Calculated properties

| Crystal | Symmetry | Theory | Absorption cross section per particle volume (C_abs/V) for a small sphere immersed in water, 400 to 700 nm [μm²/μm³] | Absorption cross section per particle volume (C_abs/V) for a small sphere immersed in water, 700 to 1350 nm [μm²/μm³] |
|---|---|---|---|---|
| primitive tetragonal LuRh4B4 | - | DFT-r2SCAN | 14 | 5.2 |
| La2Ni3Si | Fmmm | DFT-r2SCAN | 18 | 4.3 |